r²SCAN+rVV10 gives the 121Sb Mössbauer spectrum of Ca2AcPaSb4 [P2/m] a mean IS (vs. InSb) of 1.00 mm/s.
r2SCAN meta-GGA gives Sb-121 Mossbauer data on ordered Zr1.5Ti0.5CSb [P3m1] a mean IS (vs. InSb) of 0.19 mm/s.